W4MoN5 (P-6m2), -1% biaxial strain in the (11-20) plane; PBEsol; density of states within about 0.2 eV of the Fermi energy 0.515 states/eV per atom; energy difference ΔE with respect to the unstrained lattice 5.289 meV atom⁻¹; mean in-plane stress σ∥ (positive = tensile) -8.272 GPa
C4H6AuF6N2P (Pa-3); HSE06+D3(BJ); computed smallest valence-to-conduction band gap at the same k-point 5.901 eV